Computed values

At the PBE0-D3(BJ) level, the gas-phase reaction BCl2(OtBu) → BCl2 + OtBu shows a r(B-O), leaving ligand, reactant geometry of 1.324 Å, a Σ(Wiberg-Mayer bond orders) to the leaving ligand of 1.24, a relaxed stretching force constant of the bond being broken of 700 N/m, a QTAIM charge of the leaving ligand in the reactant of -0.76 e and an electronic dissociation energy to unrelaxed fragments of 575 kJ/mol.